Simulation summary

| Compound | Space group | System | expt. | Functional | Remark | Result |
|---|---|---|---|---|---|---|
| Ru2IrSi3 (101) surface | #123 | 8.4 Å thick layer | - | r2SCAN+SOC | - | vacuum work function 4.54 eV |
| Ca2Y4AlGaO2 | I4/mmm | - | - | DFT (LDA) | - | formation enthalpy -1.68 eV/atom |
| Ti2Se (100) surface | #12 | 6.9 Å thick layer | - | hybrid DFT (HSE06) | - | calculated VBM–CBM gap 0.00 eV |
| Mg2ScPd2 (0001) surface | #164 | 11.0 Å thick layer | - | rev-vdW-DF2 | doubtful | vacuum work function 3.36 eV |
| Hf2TaAu | #123 | - | - | DFT (r2SCAN) | - | density of electronic states g(E) within roughly 0.4 eV on either side of the Fermi level 0.885 states/eV per atom |
| K3Nb2BiO9 | #164 | - | - | hybrid DFT (HSE06) | - | calculated maximum gap around the Fermi energy 2.586 eV; calculated energy gap between occupied and unoccupied states 2.586 eV |
| MnNi3 | #139 | - | MnNi3 (Pm-3m): ordered moment 3.18 μB (powder, for Mn, ordered, W = 0.905, neutron diffraction) | DFT-PBEsol | not the ground state | density of electronic states g(E) within roughly 0.4 eV on either side of the Fermi level 1.564 states/eV per atom; largest atomic spin magnetic moment 2.685 Bohr magnetons |
| NbCrP (10-10) surface | #189 | 22.1 Å thick layer | - | DFT-PBEsol | - | surface energy 2.68 J/m² |
| RaCoN3 (010) surface | #12 | 4.5 Å thick layer | - | DFT (r2SCAN) | - | mean nearest-neighbour distance 1.696 Å; slab thickness between the outermost nuclei 2.158 Å; shortest interatomic distance 1.170 Å |
| AgZn2AlSe4 | I-42m | (100) surface, 5.8 Å film | - | DFT (r2SCAN) | - | calculated direct band gap 1.806 eV |
| BaPd2Au | R-3m | - | - | DFT (r2SCAN) | - | average volume per atom 24.7 A^3/atom |
| Mg6CdZnS8 | #123 | neutral Cd-on-Mg antisite defect (site 1 of 3), 32-atom supercell, referenced to the pure elements | - | hybrid DFT (HSE06) | doubtful: it includes the strain energy of another functional's geometry | E_form 2.03 eV |
| Lu2Cu2In (100) surface | #127 | 3.6 Å thick layer | - | DFT (r2SCAN) | - | density of electronic states g(E) within roughly 0.2 eV on either side of the Fermi level 0.848 states/eV per atom |
| Ti2V2GeSi | #99 | neutral vacant Ge site, 24-atom supercell, referenced to the pure elements | - | optB88-vdW | doubtful: it includes the strain energy of another functional's geometry | E_form 3.68 eV |
| GeBi4S7 | #8 | Sb-on-Bi substitution (site 2 of 4), sublattice concentration 1/12 | - | r2SCAN+rVV10 | - | ΔE_sub 0.33 eV |
| wolframite-type MgWO4 | P2/c | (001) surface, 7.4 Å film | - | PBE0@PBE | - | ionisation energy 8.51 eV |
| Al5B2N7 | #160 | - | - | hybrid DFT (HSE06) | - | calculated maximum gap around the Fermi energy 3.872 eV; calculated energy gap between occupied and unoccupied states 3.872 eV |
| kagome-staircase nickel orthovanadate | - | Sb-on-Ni substitution (site 1 of 2), sublattice concentration 1/6 | - | DFT-PBEsol | - | ΔE_sub 0.89 eV |
| Ca2PtPd3Ga4 | #115 | - | - | hybrid DFT (HSE06) | - | density of electronic states g(E) within roughly 0.4 eV on either side of the Fermi level 0.385 states/eV per atom |
| Ru2Ta2C3 | #2 | - | - | DFT (r2SCAN) | - | density of electronic states g(E) within roughly 0.4 eV on either side of the Fermi level 0.367 states/eV per atom |
| SrCaNiZn | #160 | neutral Zn-on-Ni antisite defect, 28-atom supercell, referenced to the pure elements | - | SevenNet-l3i5 (machine-learned potential) | - | E_form -0.02 eV |
| NbW3Se7Te | #156 | - | - | PBEsol+DMFT | - | long-time d-shell moment in the paramagnet (maximum over sites) 0.238 Bohr magnetons; largest instantaneous d-shell magnetic moment 1.711 Bohr magnetons |
| V2Pt3S3Se7 | #8 | - | - | HSE06+D3(BJ) | doubtful: it includes the strain energy of another functional's geometry | formation enthalpy -0.62 eV/atom |
| Pb3SnS4 | P21/m | (010) surface, 8.3 Å film | - | DFT-PBEsol | - | ionisation energy 4.61 eV |